r2SCAN0 predicts that Ir<sub>3</sub>RbCs<sub>2</sub>S<sub>6</sub> in Cm, monoclinic has a theoretical electronic band gap of 3.32 eV. MACE-MPA-0 (machine-learned potential) gives PtPd<sub>2</sub>Mn in P4/mmm, tetragonal an elastic tensor component C<sub>44</sub> of 90.65 GPa, a Voigt-Reuss-Hill Poisson ratio ν<sub>VRH</sub> of 0.327, a longitudinal wave speed c<sub>L</sub> in a polycrystal of 4.485 km s⁻¹, a v<sub>t</sub> (polycrystal) of 2.274 km s⁻¹ and an elastic Debye temperature θ<sub>D</sub> of 305.8 K. r2SCAN+D3(BJ) predicts that Ba2AlInO5 in Fmm2 has an enthalpy of formation of -2.71 eV/atom. r2SCAN meta-GGA predicts that PtTiSi in Pnma, orthorhombic has an enthalpy of formation of -1.08 eV/atom. DFT (PBEsol) predicts that Ag<sub>3</sub>Mn<sub>3</sub>O<sub>4</sub> in R-3m, rhombohedral (remark: not the ground state) has an elastic tensor component C<sub>44</sub> of 5.29 GPa and a maximum site-projected spin moment of 3.615 μ_B. r2SCAN meta-GGA predicts that YLaC<sub>4</sub> in Cmmm, orthorhombic has a theoretical electronic band gap of 0.00 eV. rVV10 gives Si<sub>5</sub>Ge<sub>3</sub>Sn<sub>2</sub> in R3m, rhombohedral an electronic DOS in a window of about ±0.2 eV centered on the Fermi energy of 0.082 states/eV per atom. PET-OMat-S (machine-learned potential) predicts that LaTeO<sub>3</sub>F in P-1, triclinic (-0.5% uniaxial strain along [100]) has a volume of 20.4 Å³ per atom. PET-OMAD-S (machine-learned potential) gives Rh<sub>2</sub>YB<sub>2</sub> in Fddd, orthorhombic a lowest zone-center optical phonon frequency (negative if imaginary) of 72.66 cm-1. DFT-LDA gives Ga<sub>5</sub>InSb<sub>6</sub> in R3, rhombohedral an enthalpy of formation of -0.13 eV/atom. MACE-MPA-0 (machine-learned potential) gives Ni<sub>2</sub>AgMo in I-4m2, tetragonal an elastic tensor component C<sub>44</sub> of 79.63 GPa and a Voigt-Reuss-Hill Poisson ratio ν<sub>VRH</sub> of 0.381. HSE06+BSE gives ZrGeO<sub>4</sub> in Pmn2<sub>1</sub>, orthorhombic (on the lattice of TiGeO4) a BSE refractive index at 589 nm of 2.089.